First-principles data

According to DFT-r2SCAN, EuTiCr₃As₅ [P3m1] (remark: the magnetic order is undecided) has a net moment of 0.45 μB per atom.
At the r2SCAN+U level, Cr₂ZrO₄ [I4₁/a] shows a net moment of 0.00 μB per atom.
According to HSE06+D3, Tl6Se2S [P-3] has a net moment of 0.00 μB per atom.
At the r2SCAN+rVV10 level, Pd₂Te [Ama2] shows a net moment of 0.00 μB per atom.
According to r2SCAN+rVV10, Ag₂ZnSb [I4/mmm] has a net moment of 0.00 μB per atom.
At the r2SCAN+rVV10 level, TlCu₂Se₂ [P3̄m1] shows a net moment of 0.00 μB per atom.
According to DFT-r2SCAN, Mg2Cu3Si [P63/mmc] has a net moment of 0.00 μB per atom.
At the DFT-r2SCAN level, NaNi₃Al₄O₁₂ [Amm2] (remark: the magnetic order is undecided) shows a net moment of 0.15 μB per atom.